Calculated properties

PBEsol gives infinite-layer LaNiO2 ((001) in-plane biaxial strain of -0.8%) a N(E) within ~0.2 eV of EF of 0.315 states/eV per atom, a mean magnitude of the group velocity on the Fermi surface of 4.931 10⁵ m/s, a maximum site-projected spin moment of 0.090 Bohr magnetons, a strain-induced change in total energy of 2.318 meV atom⁻¹, an average in-plane stress (σxx + σyy)/2 (tensile > 0) of -3.443 GPa and a spin polarisation in the vicinity of the Fermi level of -6.86 %.
HSE03 gives tetragonal Sc3Pd2Au (P4/mmm, No. 123) (constrained to the Sc3Pd2Cu lattice) a N(E) within ~0.2 eV of EF of 0.524 states/eV per atom.